Simulation summary

LiMoOsIn in F-43m, No. 216
functional: DFT (PBEsol)
Poisson's ratio (Hill): 0.355
v_L (polycrystal): 4.858 km s⁻¹
isotropic aggregate V_S: 2.305 km s⁻¹
elastic Debye temperature θ_D: 313.2 K

Ba2ZnSbO6 in Fm-3m
functional: DFT (PBEsol)
Poisson's ratio (Hill): 0.343
v_L (polycrystal): 4.935 km s⁻¹
isotropic aggregate V_S: 2.413 km s⁻¹
elastic Debye temperature θ_D: 338.6 K

zincblende beryllium telluride
functional: r2SCAN meta-GGA
Poisson's ratio (Hill): 0.213
v_L (polycrystal): 4.824 km s⁻¹
isotropic aggregate V_S: 2.913 km s⁻¹
elastic Debye temperature θ_D: 338.7 K

TiRuIrGa in F-43m, No. 216
functional: DFT (PBEsol)
Poisson's ratio (Hill): 0.284
v_L (polycrystal): 5.835 km s⁻¹
isotropic aggregate V_S: 3.205 km s⁻¹
elastic Debye temperature θ_D: 443.4 K

WMoIrRu in Pmmm, No. 47
functional: DFT (PBEsol)
Poisson's ratio (Hill): 0.285
v_L (polycrystal): 5.842 km s⁻¹
isotropic aggregate V_S: 3.203 km s⁻¹
elastic Debye temperature θ_D: 435.7 K

Ti4BN3 in Pm-3m, No. 221
functional: HSE06 hybrid DFT
Poisson's ratio (Hill): 0.212
v_L (polycrystal): 10.23 km s⁻¹
isotropic aggregate V_S: 6.190 km s⁻¹
elastic Debye temperature θ_D: 955.1 K

ZrAgAu4 in F-43m, No. 216
functional: DFT (PBEsol)
Poisson's ratio (Hill): 0.365
v_L (polycrystal): 3.855 km s⁻¹
isotropic aggregate V_S: 1.777 km s⁻¹
elastic Debye temperature θ_D: 226.3 K

Sc2SnC in R-3m, No. 166
functional: DFT (PBEsol)
Poisson's ratio (Hill): 0.233
v_L (polycrystal): 5.997 km s⁻¹
isotropic aggregate V_S: 3.538 km s⁻¹
elastic Debye temperature θ_D: 447.0 K

Li6PO5I in F-43m, No. 216
functional: SOGGA
Poisson's ratio (Hill): 0.252
v_L (polycrystal): 5.917 km s⁻¹
isotropic aggregate V_S: 3.409 km s⁻¹
elastic Debye temperature θ_D: 502.4 K

rocksalt hafnium mononitride in Fm-3m, No. 225
functional: DFT (PBEsol)
Poisson's ratio (Hill): 0.253
v_L (polycrystal): 6.098 km s⁻¹
isotropic aggregate V_S: 3.506 km s⁻¹
elastic Debye temperature θ_D: 516.4 K
experimental value: Poisson's ratio 0.25 (cubic), Debye temperature 421 K (B1, calorimetric, computed per mole of metal atoms, not per mole of all atoms, low-temperature specific heat)

ZnAg3 in Pmmm, No. 47
functional: DFT (PBEsol)
Poisson's ratio (Hill): 0.399
v_L (polycrystal): 3.857 km s⁻¹
isotropic aggregate V_S: 1.584 km s⁻¹
elastic Debye temperature θ_D: 211.8 K

aluminium niobate in F-43m, No. 216
functional: HSE06 hybrid DFT
Poisson's ratio (Hill): 0.396
v_L (polycrystal): 7.836 km s⁻¹
isotropic aggregate V_S: 3.249 km s⁻¹
elastic Debye temperature θ_D: 382.7 K

TiSi2O6 in C2, No. 5
functional: r2SCAN meta-GGA
remark: doubtful: two programs disagree under PBEsol
Poisson's ratio (Hill): 0.098

Ba2ScAuO6 in Fm-3m, No. 225
functional: vdW-DF3-opt1
Poisson's ratio (Hill): 0.256
v_L (polycrystal): 6.008 km s⁻¹
isotropic aggregate V_S: 3.441 km s⁻¹
elastic Debye temperature θ_D: 475.9 K

Rb2Pt in Fm-3m
functional: DFT (PBEsol)
Poisson's ratio (Hill): 0.307
v_L (polycrystal): 2.171 km s⁻¹
isotropic aggregate V_S: 1.145 km s⁻¹
elastic Debye temperature θ_D: 112.9 K

RhAl3 in Pm-3n, No. 223
functional: DFT-LDA
Poisson's ratio (Hill): 0.241
v_L (polycrystal): 7.176 km s⁻¹
isotropic aggregate V_S: 4.191 km s⁻¹
elastic Debye temperature θ_D: 571.8 K

TaW2Ru in Pm
functional: DFT (PBEsol)
Poisson's ratio (Hill): 0.315
v_L (polycrystal): 5.115 km s⁻¹
isotropic aggregate V_S: 2.659 km s⁻¹
elastic Debye temperature θ_D: 354.7 K

Zn2CoNi in C2/m, No. 12
functional: DFT (PBEsol)
Poisson's ratio (Hill): 0.336
v_L (polycrystal): 5.251 km s⁻¹
isotropic aggregate V_S: 2.608 km s⁻¹
elastic Debye temperature θ_D: 384.8 K

Ca2AlTaO6 in Fm-3m, No. 225
functional: DFT (PBEsol)
Poisson's ratio (Hill): 0.256
v_L (polycrystal): 7.672 km s⁻¹
isotropic aggregate V_S: 4.394 km s⁻¹
elastic Debye temperature θ_D: 648.8 K

SrMg3Cd2 in P6/mmm, No. 191
functional: DFT (PBEsol)
Poisson's ratio (Hill): 0.278
v_L (polycrystal): 3.883 km s⁻¹
isotropic aggregate V_S: 2.155 km s⁻¹
elastic Debye temperature θ_D: 242.9 K

WNi3 in Pm-3n, No. 223
functional: HSE06 hybrid DFT
Poisson's ratio (Hill): 0.369

ZrRu3B in Pm-3m, No. 221
functional: HSE06 hybrid DFT
Poisson's ratio (Hill): 0.234
v_L (polycrystal): 7.072 km s⁻¹
isotropic aggregate V_S: 4.166 km s⁻¹
elastic Debye temperature θ_D: 575.8 K

Pt7Te in Fm-3m, No. 225
functional: vdW-DF3-opt1
Poisson's ratio (Hill): 0.442
v_L (polycrystal): 3.765 km s⁻¹
isotropic aggregate V_S: 1.215 km s⁻¹
elastic Debye temperature θ_D: 163.1 K

InAlO3 in Pm-3m
functional: DFT (PBEsol)
Poisson's ratio (Hill): 0.302
v_L (polycrystal): 7.023 km s⁻¹
isotropic aggregate V_S: 3.741 km s⁻¹
elastic Debye temperature θ_D: 578.8 K